First-principles data

## Cu atom at an interstitial site inside a suspended 2H-MoSe$_{2}$ monolayer
rev-vdW-DF2 results
remark: the same atoms are lower as another defect; not checked against measurements
formation energy for charge state q = 0, with μ_Cu from face-centered cubic Cu: 4.80 eV

## Pb on N's site in free-standing monolayer h-BN
HSE06 hybrid DFT results
remark: depends on the cell's size; a lower bound, as the guest's own compounds aren't counted; not checked against measurements
E$_{form}$ of the neutral defect, B-rich, Pb reference: fcc bulk: 6.18 eV
E$_{form}$ of the neutral defect, N-rich, Pb reference: fcc bulk: 8.85 eV